DFT results

Calculations on substitutional Ag at a top-layer Si site of the Si-terminated CoSi2(111) surface with rev-vdW-DF2 yield a height of Ag above the clean surface's top atoms of 0.63 Å, a displacement of Ag from the lattice site of 0.63 Å, a distance from Ag to the nearest Co of 2.56 Å, a distance from Ag to the nearest Si of 3.03 Å, a Bader charge of Ag of 0.01 e and a largest displacement of a host atom of 0.04 Å.